Simulation summary

When B₂C₂Ca (Pnnm) is calculated with MACE-MPA-0 (machine-learned potential), the Hill-averaged shear modulus G_H is 90.43 GPa, the Young's modulus (Voigt–Reuss–Hill average) is 217.8 GPa, the Poisson's ratio from the Hill-averaged bulk and shear moduli is 0.204, the speed of sound (longitudinal, polycrystalline) is 9.739 km s⁻¹, the transverse acoustic velocity v_T in polycrystalline form is 5.939 km s⁻¹ and the θ_D^el is 875.4 K. When La₂O₂PPd₂Sb (P4mm) is calculated with SevenNet-0 (machine-learned potential) (remark: doubtful: it relaxed to a cell whose proportions differ from the given one's by over 8%), the Hill-averaged shear modulus G_H is 28.51 GPa, the Young's modulus (Voigt–Reuss–Hill average) is 76.88 GPa, the elastic stiffness coefficient c11 is 126.8 GPa, the elastic stiffness coefficient c12 is 68.68 GPa, the elastic stiffness coefficient c13 is 68.34 GPa and the elastic stiffness coefficient c33 is 101.7 GPa. We ran SevenNet-0 (machine-learned potential) on GaNY₃ (Pm-3m) and found that its Hill-averaged shear modulus G_H is 36.22 GPa, its Young's modulus (Voigt–Reuss–Hill average) is 95.10 GPa, its elastic stiffness coefficient c11 is 163.8 GPa, its elastic stiffness coefficient c12 is 45.14 GPa, its elastic stiffness coefficient c44 is 25.72 GPa and its Poisson's ratio from the Hill-averaged bulk and shear moduli is 0.313. When CoIr₃Pt₈ (C2/m) is calculated with MACE-MPA-0 (machine-learned potential), the Hill-averaged shear modulus G_H is 98.62 GPa, the Young's modulus (Voigt–Reuss–Hill average) is 264.9 GPa, the maximum zone-centre vibrational frequency of the computational cell is 188.6 cm^-1, the mixing energy relative to IrPt₂ and CoPt₂ in the Immm structure is -5.363 meV per atom, the Poisson's ratio from the Hill-averaged bulk and shear moduli is 0.343 and the speed of sound (longitudinal, polycrystalline) is 4.507 km s⁻¹. We ran PET-OMat-S+D3(BJ) (machine-learned potential) on CuIn₃P₂Te₂ (P-4m2) and found that its Hill-averaged shear modulus G_H is 22.97 GPa, its Young's modulus (Voigt–Reuss–Hill average) is 60.62 GPa, its elastic stiffness coefficient c11 is 89.44 GPa, its elastic stiffness coefficient c12 is 31.74 GPa, its elastic stiffness coefficient c13 is 46.60 GPa and its elastic stiffness coefficient c33 is 75.75 GPa. When Sm2ZnGa (P4/mmm) is calculated with PET-OMat-S (machine-learned potential), the Hill-averaged shear modulus G_H is 25.27 GPa, the Young's modulus (Voigt–Reuss–Hill average) is 65.72 GPa, the elastic stiffness coefficient c11 is 71.41 GPa, the elastic stiffness coefficient c12 is 45.95 GPa, the elastic stiffness coefficient c13 is 46.82 GPa and the elastic stiffness coefficient c33 is 71.36 GPa. We ran PET-MAD-S 1.6 (machine-learned potential) on CaGeSeTe (P2/m) and found that its Hill-averaged shear modulus G_H is 32.38 GPa, its Young's modulus (Voigt–Reuss–Hill average) is 79.49 GPa, its maximum zone-centre vibrational frequency of the computational cell is 235.4 cm^-1, its Poisson's ratio from the Hill-averaged bulk and shear moduli is 0.227, its speed of sound (longitudinal, polycrystalline) is 4.364 km s⁻¹ and its transverse acoustic velocity v_T in polycrystalline form is 2.592 km s⁻¹. We ran MACE-MPA-0 (machine-learned potential) on ReMn2Ga (Fm-3m) and found that its Hill-averaged shear modulus G_H is 65.04 GPa, its Young's modulus (Voigt–Reuss–Hill average) is 177.1 GPa, its elastic stiffness coefficient c11 is 236.8 GPa, its elastic stiffness coefficient c12 is 201.9 GPa, its elastic stiffness coefficient c44 is 143.7 GPa and its Poisson's ratio from the Hill-averaged bulk and shear moduli is 0.362. We ran MACE-MPA-0 (machine-learned potential) on AsAuKRb (P2₁/m) and found that its Hill-averaged shear modulus G_H is 7.08 GPa, its Young's modulus (Voigt–Reuss–Hill average) is 18.86 GPa, its Poisson's ratio from the Hill-averaged bulk and shear moduli is 0.331, its speed of sound (longitudinal, polycrystalline) is 2.349 km s⁻¹, its transverse acoustic velocity v_T in polycrystalline form is 1.180 km s⁻¹ and its θ_D^el is 123.7 K. We ran DFT-PBEsol on B₂C₂Mg (Pnnm) and found that its Hill-averaged shear modulus G_H is 122.1 GPa, its Young's modulus (Voigt–Reuss–Hill average) is 284.7 GPa, its Poisson's ratio from the Hill-averaged bulk and shear moduli is 0.166, its speed of sound (longitudinal, polycrystalline) is 10.96 km s⁻¹ and its transverse acoustic velocity v_T in polycrystalline form is 6.936 km s⁻¹. When Ga2InB2P5 (Cm) is calculated with DFT-PBEsol, the Hill-averaged shear modulus G_H is 63.98 GPa, the Young's modulus (Voigt–Reuss–Hill average) is 157.8 GPa, the Poisson's ratio from the Hill-averaged bulk and shear moduli is 0.233, the Vickers hardness (empirical model) is 9.661 GPa, the speed of sound (longitudinal, polycrystalline) is 6.623 km s⁻¹ and the transverse acoustic velocity v_T in polycrystalline form is 3.909 km s⁻¹. We ran vdW-DF2 on AsBa₂LuO₆ (Fm-3m) and found that its Hill-averaged shear modulus G_H is 82.12 GPa, its Young's modulus (Voigt–Reuss–Hill average) is 202.6 GPa, its elastic stiffness coefficient c11 is 226.8 GPa, its elastic stiffness coefficient c12 is 76.65 GPa and its elastic stiffness coefficient c44 is 87.19 GPa. We ran PBE0 on N₈Si₃Zr₃ (R-3m) and found that its Hill-averaged shear modulus G_H is 89.50 GPa, its Young's modulus (Voigt–Reuss–Hill average) is 239.4 GPa, its maximum zone-centre vibrational frequency of the computational cell is 915.4 cm^-1, its mixing energy relative to Si₃N₄ and Zr₃N₄ in the Fd-3m structure is 319.3 meV per atom, its Poisson's ratio from the Hill-averaged bulk and shear moduli is 0.338 and its speed of sound (longitudinal, polycrystalline) is 8.407 km s⁻¹. We ran MACE-MPA-0 (machine-learned potential) on C₂NZr₃ (P-3m1) and found that its Hill-averaged shear modulus G_H is 182.7 GPa, its Young's modulus (Voigt–Reuss–Hill average) is 445.4 GPa, its elastic stiffness coefficient c11 is 508.4 GPa, its elastic stiffness coefficient c12 is 145.2 GPa, its elastic stiffness coefficient c13 is 145.9 GPa and its elastic stiffness coefficient c33 is 488.4 GPa. When As₂CuPdSr₂ (P-6m2) is calculated with PET-MAD-S 1.6 (machine-learned potential), the Hill-averaged shear modulus G_H is 34.73 GPa, the Young's modulus (Voigt–Reuss–Hill average) is 88.29 GPa, the elastic stiffness coefficient c11 is 130.2 GPa, the elastic stiffness coefficient c12 is 60.81 GPa, the elastic stiffness coefficient c13 is 31.96 GPa and the elastic stiffness coefficient c33 is 88.88 GPa. We ran PET-OMAD-S (machine-learned potential) on alpha-chromium metal and found that its Hill-averaged shear modulus G_H is 92.89 GPa, its Young's modulus (Voigt–Reuss–Hill average) is 247.6 GPa, its elastic stiffness coefficient c11 is 429.6 GPa, its elastic stiffness coefficient c12 is 155.4 GPa, its elastic stiffness coefficient c44 is 71.24 GPa and its maximum zone-centre vibrational frequency of the computational cell is 290.0 cm^-1. When Cr (Im-3m) is measured, the shear modulus is 115.4 GPa, the Young's modulus is 290 GPa (wire), the C11 is 350 GPa (bcc), the C12 is 67 GPa (bcc) and the C44 is 99 GPa (bcc, 298 K). We ran MACE-MPA-0 (machine-learned potential) on GeO₄Pt (P2/m) (remark: doubtful) and found that its Hill-averaged shear modulus G_H is 77.87 GPa, its Young's modulus (Voigt–Reuss–Hill average) is 203.8 GPa, its Poisson's ratio from the Hill-averaged bulk and shear moduli is 0.308, its speed of sound (longitudinal, polycrystalline) is 5.717 km s⁻¹, its transverse acoustic velocity v_T in polycrystalline form is 3.009 km s⁻¹ and its θ_D^el is 454.9 K. We ran PET-MAD-S 1.6 (machine-learned potential) on Lu₄S₃Te₃ (Pm) and found that its Hill-averaged shear modulus G_H is 15.25 GPa, its Young's modulus (Voigt–Reuss–Hill average) is 39.92 GPa, its maximum zone-centre vibrational frequency of the computational cell is 292.4 cm^-1, its Poisson's ratio from the Hill-averaged bulk and shear moduli is 0.309, its speed of sound (longitudinal, polycrystalline) is 2.841 km s⁻¹ and its transverse acoustic velocity v_T in polycrystalline form is 1.494 km s⁻¹. When PdPt₃Si₄Zn₂ (C2) is calculated with PET-OMat-S (machine-learned potential), the Hill-averaged shear modulus G_H is 52.52 GPa, the Young's modulus (Voigt–Reuss–Hill average) is 139.6 GPa, the maximum zone-centre vibrational frequency of the computational cell is 415.8 cm^-1, the mixing energy relative to ZnPt₂Si₂ and ZnPd₂Si₂ in the C2/m structure is -5.496 meV per atom, the Poisson's ratio from the Hill-averaged bulk and shear moduli is 0.329 and the speed of sound (longitudinal, polycrystalline) is 4.662 km s⁻¹. When CdGeSe2 (P4/mmm) is calculated with SevenNet-0 (machine-learned potential), the Hill-averaged shear modulus G_H is 32.40 GPa, the Young's modulus (Voigt–Reuss–Hill average) is 81.98 GPa, the elastic stiffness coefficient c11 is 98.25 GPa, the elastic stiffness coefficient c12 is 50.71 GPa, the elastic stiffness coefficient c13 is 25.90 GPa and the elastic stiffness coefficient c33 is 122.1 GPa. We ran DFT-r2SCAN on F₆K₂NaZn (I4/m) (remark: doubtful) and found that its Hill-averaged shear modulus G_H is 22.91 GPa, its Young's modulus (Voigt–Reuss–Hill average) is 59.64 GPa, its elastic stiffness coefficient c11 is 79.27 GPa, its elastic stiffness coefficient c12 is 40.91 GPa, its elastic stiffness coefficient c13 is 30.24 GPa and its elastic stiffness coefficient c33 is 90.26 GPa. We ran PET-OMat-S (machine-learned potential) on Cd₄MgSe₂Te₃ (Imm2) and found that its Hill-averaged shear modulus G_H is 14.07 GPa, its Young's modulus (Voigt–Reuss–Hill average) is 37.61 GPa, its Poisson's ratio from the Hill-averaged bulk and shear moduli is 0.336, its speed of sound (longitudinal, polycrystalline) is 3.357 km s⁻¹, its transverse acoustic velocity v_T in polycrystalline form is 1.667 km s⁻¹ and its θ_D^el is 173.2 K. When Si₇Sn (Cmm2) is calculated with DFT-r2SCAN, the Hill-averaged shear modulus G_H is 45.39 GPa, the Young's modulus (Voigt–Reuss–Hill average) is 114.5 GPa, the Poisson's ratio from the Hill-averaged bulk and shear moduli is 0.262, the Vickers hardness (empirical model) is 6.855 GPa and the speed of sound (longitudinal, polycrystalline) is 7.013 km s⁻¹. We ran vdW-DF3-opt1 on CaMg2PAs (P3m1) and found that its Hill-averaged shear modulus G_H is 41.39 GPa, its Young's modulus (Voigt–Reuss–Hill average) is 100.1 GPa, its elastic stiffness coefficient c11 is 115.7 GPa, its elastic stiffness coefficient c12 is 37.95 GPa and its elastic stiffness coefficient c13 is 29.02 GPa.